First-principles data

According to scalar-relativistic LDA, an isolated pair of neutral As and Te atoms (lowest electronic state found, head-on collision, by centre-of-mass energy) (remark: not checked against measurements) has a distance of closest approach (at 1000 eV) of 0.663 Å and a distance of closest approach (at 3000 eV) of 0.4694 Å. According to HSE06, Hf substituting for Al in corundum (alumina) (remark: a further charge may be stable; this method missed its lab check) has a highest stable charge of 1 e.